1. SrMgRhSn2 in P4/nmm: r2SCAN density of states at the Fermi level 0.43 per eV per atom
2. Ti₂Fe₃Pt₄ in C2/m: r2SCAN net magnetization 0.78 T, spin polarization at the Fermi level -22 %
3. Rb₂Pu₂SnSe₆ in C2/m: HSE06 calculated band gap 0.76 eV
4. Sr6IrCu in C2/m: r2SCAN+rVV10 G 9.8 GPa, E-modulus 24.7 GPa, Poisson's ratio 0.25, calculated density 3.83 g cm⁻³, incompressibility K 16.3 GPa, universal anisotropy factor AU 0.46
5. Sc₂(SeO₄)₃ in P2₁/c: r2SCAN DOS effective mass md* of the conduction band 1.5 mₑ, conduction band effective density of states Nc at 300 K 4.8e+19 per cm³, energy separation to the next conduction band 0.09 eV, hole effective mass 12 mₑ, DOS effective mass m*_DOS (holes) 8.4 mₑ, valence-band effective DOS at 300 K 6.1e+20 per cm³
6. RaSr4Se5 in C2/m: r2SCAN+rVV10 energy above the ground-state hull 22 meV per atom, E_coh per atom 4.63 eV per atom, calculated density 5.01 g cm⁻³, ΔEf with SOC -2.338 eV per atom
7. PrAlO3 in Pm-3m: r2SCAN electric field gradient Vzz at Pr 0.00 ×10²¹ V/m², electric field gradient Vzz at Al 0.00 ×10²¹ V/m², electric field gradient Vzz at O 1.35 ×10²¹ V/m², ηQ(O) 0.00, absolute value of the nuclear quadrupole coupling constant of oxygen 0.834 MHz, position of the highest-frequency peak in the oxygen NQR spectrum 0.250 MHz
8. C15H13Cl2N3O5Pt in P-1: r2SCAN+rVV10 calculated smallest valence-to-conduction band separation at the same k-point 1.17 eV, calculated band gap with SOC 1.07 eV
9. Zr₆SnSb₂ in P-62m: r2SCAN average Bader volume per Zr atom 18.8 Å³, average Bader volume per Sn atom 29.3 Å³, average Bader volume per Sb atom 32.3 Å³
10. SrAlOsO₅ in C2/c: HSE06 calculated band gap 2.50 eV
11. Rh₂Si in Fm-3m: r2SCAN ε′(633 nm) -8.8, imaginary part of the dielectric function at 633 nm 11
12. TiTaTe₄ in C2/m: r2SCAN+rVV10 L* value 63, color coordinate a* 4, colour coordinate b* -2, chroma in the CIE L*a*b* colour space 4